Calculated properties

Within DFT (r2SCAN), amorphous Si52La25Zr23 oxynitride with 12% N (remark: a learned potential made the glass) is found to have a static dielectric constant of 13.2.
Within DFT (r2SCAN), amorphous Ca40Si40Al20 oxynitride with 28% N (remark: a learned potential made the glass) is found to have a static dielectric constant of 10.5.